Simulation summary

## [LaF₃(OH)(H₂O)₃]− in water, distorted capped trigonal prismatic, singlet
B3LYP-D4/C-PCM with no outer waters results
shortest bond length from La to F: 2.306 Å
longest bond length from La to F: 2.373 Å
bond length from La to hydroxide: 2.533 Å
shortest bond length from La to water: 2.858 Å
longest bond length from La to water: 2.963 Å